Simulation summary

Crystal; Symmetry; System; Method; Remark; Surface formation energy [J/m^2]
titanium ruthenium osmium phosphide Ti3Ru2OsP3; #8; (110) surface plane; r²SCAN+rVV10; -; 2.39
ruthenium beryllium phosphide RuBeP; #62; (112) surface plane; DFT-PBEsol; perhaps lowered by a distortion; 0.69
Ca2AlSbO6; #14; (111) surface plane; DFT-r2SCAN; -; 1.57
intermetallic HfZrCu2; #8; (001) surface plane; DFT-r2SCAN; -; 1.74
hafnium titanium nickel germanide Hf3TiNi4Ge4; #121; (110) surface plane, NSP calculation; DFT-r2SCAN; may be polar; 2.37
copper scandium nitride CuSc6N4; #139; (110) surface plane; DFT-r2SCAN; -; 1.23
La2MgSi2S2; #166; (10-14) surface plane; DFT-PBEsol; -; 0.76
La9Bi7O16Se8; #38; (001) surface plane; DFT-r2SCAN; -; 0.78
scandium nickel sulfide Sc2NiS; #63; (010) surface plane, NSP calculation; DFT-r2SCAN; -; 0.56
Mg2Ti3O8; P-1; (001) surface; DFT-r2SCAN; -; 0.93
zirconium tin oxide ZrSnO3; #160; (10-11) surface plane; DFT-r2SCAN; may be polar; 0.86
Sc3SiN2; #194; (10-10) surface plane; DFT-r2SCAN; -; 1.38